Computed values

With r2SCAN, we obtain for the 119Sn Mössbauer spectrum of InGa5Sn4 (space group #123) a site-averaged isomer shift δIS (CaSnO3 or SnO2 reference) of 2.74 mm/s.